compound  space group  system  theory  remark  result
AsGeRu2Sr  I4mm  -  LDA  doubtful: it includes the strain energy of another functional's geometry  heat of formation -0.61 eV per atom
ordered GaSe0.5S0.5  Cm  sheet, 1 layer  TASK  -  computed smallest valence-to-conduction band gap at the same k-point 3.314 eV
CGaTi2  R-3m  neutral native carbon interstitial, 64-atom cell, from the pure elements  MACE-MPA-0 (machine-learned potential)  -  defect formation energy 0.63 eV
Fe3PtPdNi7  Pmm2  neutral Pt vacancy, 48-atom cell  r²SCAN  -  electronic DOS in a window of about ±0.4 eV centered on the Fermi energy 0.601 states/eV per atom; spin polarization near the Fermi level -54.89 %; total spin magnetic moment of the cell 62.14 Bohr magnetons; maximum spin magnetic moment on a single atom 3.348 Bohr magnetons